Calculated properties

| Crystal | Symmetry | Theory | Remark | Magnetic moment per atom [Bohr magnetons per atom] |
|---|---|---|---|---|
| tetragonal hafnium silicate | I4_1/amd, No. 141 | PBE0 | - | 0.00 |
| hexagonal Al3Ba4Si5 | P-6m2, No. 187 | DFT (r2SCAN) | - | 0.00 |
| hexagonal IrRu3Gd2 | P6_3/mmc, No. 194 | DFT (r2SCAN) | - | 2.18 |
| tetragonal Bi2MnSr | I4/mmm, No. 139 | DFT (PBE) | - | 0.00 |
| rhombohedral AgTbO2 | R-3m, No. 166 | DFT (r2SCAN) | 4f moments left out | 0.00 |
| orthorhombic CuFe2C3N3 | Cmc2_1, No. 36 | DFT (r2SCAN) | - | 0.67 |
| hexagonal Nb3CsO6 | P-62m, No. 189 | DFT (r2SCAN) | - | 0.12 |
| monoclinic RuKS2 | C2/c, No. 15 | r2SCAN+rVV10 | - | 0.00 |
| rhombohedral Ga2BO3F3 | R32, No. 155 | r2SCAN0 | - | 0.00 |
| FrBaBiO4 | I4mm | DFT (r2SCAN) | - | 0.00 |
| MnTi2O4 | P41 | r2SCAN+U+rVV10 | - | 0.43 |
| wurtzite-derived Mg2SbN3 | - | DFT (r2SCAN) | - | 0.00 |
| tetragonal MgLiPS4 | I-4, No. 82 | r2SCAN+rVV10 | - | 0.00 |
| orthorhombic ZnMnCs2As2 | Pccm, No. 49 | r2SCAN+rVV10 | - | 0.00 |
| monoclinic Bi3O4Cl | C2/c, No. 15 | DFT (PBE) | - | 0.00 |
| orthorhombic silver copper sulfide | Pnma, No. 62 | DFT (r2SCAN) | - | 0.00 |
| rhombohedral barium nitride hydride | R-3m, No. 166 | DFT (PBE) | - | 0.00 |
| tetragonal Bi2NiZr4 | I4/mcm, No. 140 | DFT (PBE) | - | 0.00 |
| CsNaGa2Te4 | C222 | HSEsol | - | 0.00 |
| monoclinic Sc3LuO6 | C2/c, No. 15 | DFT (PBE) | - | 0.00 |
| Hf3AuN | Pm-3m | DFT (PBE) | - | 0.00 |
| Tl2Te | P-3m1 | r2SCAN+rVV10 | - | 0.00 |
| Ta3TeSe5 | Cm | optB86b-vdW | - | 0.00 |
| tetragonal Be2CaGe2 | P4/nmm, No. 129 | DFT (r2SCAN) | - | 0.00 |